Computed values

RuB$_{2}$ (ruthenium boride), film with its surfaces parallel to the (100) planes, approx. thickness 10 Å, Co instead of the outermost Ru by DFT-PBEsol => work function 5.08 eV
Ti$_{2}$Rh$_{6}$B (titanium rhodium boride) (space group Fm-3m), (111) surface, 9.0 Å thick by DFT-HSE06 => work function 5.18 eV
Ir-Rh compound Ir$_{7}$Rh$_{2}$ (space group P-31m), (0001) surface, 13.2 Å thick by DFT (LDA) => work function 5.72 eV
Ni3AuBi8 (space group R-3), (0001) surface, 3.7 Å film by WC => work function 3.82 eV
Ca-Rh-In compound Ca$_{2}$RhIn$_{3}$ (space group P6$_{3}$/mmc), (10-10) surface, 10.2 Å thick by DFT-PBEsol => work function 3.23 eV
Co-V compound CoV (space group Pm-3m), (110) surface, 8.1 Å thick by N12 => work function 4.24 eV
Sr2Cu, (110) film, about 8 Å thick, with Pd for the outermost Cu by DFT-r2SCAN => work function 2.59 eV
ordered TiTa$_{0.5}$Nb$_{0.5}$O$_{4}$ (space group Immm), (001) surface, 10.1 Å thick by DFT-r2SCAN => work function 4.25 eV
V$_{8}$N (vanadium nitride) (space group P4$_{2}$/mnm), (100) surface, 4.3 Å thick by r²SCAN+rVV10 => work function 4.70 eV
AlTi$_{2}$N MAX phase, (10-10) surface, 12.8 Å thick by MS-PBEl => work function 3.71 eV
YNb$_{2}$B$_{6}$ (yttrium niobium boride), film with its surfaces parallel to the (10-10) planes, ~14 Å thick ({11-20} of the parent hexagonal lattice), outermost Nb replaced by V by HISS => work function 5.77 eV
Ta2W, (001) film, about 10 Å thick by DFT-PBEsol => work function 4.09 eV
Fe-Cu-Al compound FeCu$_{2}$Al$_{4}$ (space group I4/mmm), (101) surface, 7.6 Å thick by WC => work function 4.39 eV
Pd-Ag compound Pd$_{4}$Ag (space group Immm), (010) surface, 7.8 Å thick by DFT-r2SCAN => work function 4.96 eV
Sc3Cu (space group Immm), (010) surface, 7.1 Å film by r²SCAN+D3(BJ) => work function 3.48 eV
Co$_{2}$PtSi$_{2}$ (cobalt platinum silicide), film with its surfaces parallel to the (100) planes, ~13 Å thick, indexed on the ordered crystal's axes by DFT-r2SCAN => work function 4.86 eV
ScPt, (110) film, about 14 Å thick, with Ni for the outermost Pt by DFT-HSE06 => work function 3.47 eV
SrIrGe$_{3}$ (strontium iridium germanide) (space group I4mm), (100) surface, 13.3 Å thick by DFT-PBEsol => work function 3.95 eV
Co-Ni-Cu compound CoNiCu$_{4}$ (space group Cm), (010) surface, 6.1 Å thick by DFT-HSE06 (remark: doubtful) => work function 4.23 eV
CaAu2GaAl (space group P4/nmm), (100) surface, 8.6 Å film by DFT-HSE06 (remark: doubtful) => work function 4.01 eV
Y$_{2}$NiGe$_{6}$ (yttrium nickel germanide) (space group Amm2), (010) surface, 5.9 Å thick by DFT-HSE06 => work function 4.27 eV
LaCoGe$_{3}$ (lanthanum cobalt germanide) (space group I4mm), (100) surface, 8.6 Å thick by DFT-PBEsol => work function 4.06 eV
Pd$_{5}$PtGeSi$_{2}$ (space group Amm2), (010) surface, 11.2 Å thick by v2-sregTM => work function 4.66 eV
TeSe (space group P212121), (010) surface, 16.4 Å film by DFT-PBEsol => work function 4.88 eV
HfTaTi$_{2}$Se$_{8}$ (hafnium tantalum titanium selenide) (space group C2/m), two-dimensional structure, N = 2 layers by SOGGA => work function 5.06 eV
Mg-Hf-Pt-Pd compound MgHfPtPd (space group F-43m), (110) surface, 4.6 Å thick by DFT-HSE06 => work function 3.88 eV
Co-Au-Sn compound CoAuSn$_{4}$ (space group P4/mmm), (101) surface, 7.4 Å thick by r²SCAN+rVV10 => work function 4.41 eV
Mg-Ta-Rh compound MgTaRh$_{2}$ (space group P4/mmm), (110) surface, 8.6 Å thick by PBEsol+SOC => work function 4.50 eV
Y-Pt-Pd-In compound YPtPdIn, film with its surfaces parallel to the (110) planes, approx. thickness 12 Å, Ga instead of the outermost In by DFT-r2SCAN => work function 3.44 eV
Mn-Fe compound MnFe (space group P-6m2), (11-20) surface, 8.5 Å thick by DFT-r2SCAN (remark: doubtful) => work function 3.90 eV
Mg$_{2}$ZnSi (magnesium zinc silicide), film with its surfaces parallel to the (010) planes, around 8 Å in thickness, indices relative to the ordered structure's axes, outermost Mg exchanged for Ca by BEEF-vdW => work function 3.35 eV
Au-In-Sn compound Au$_{4}$InSn$_{2}$ (space group Pbam), (010) surface, 10.4 Å thick by DFT-PBEsol => work function 4.52 eV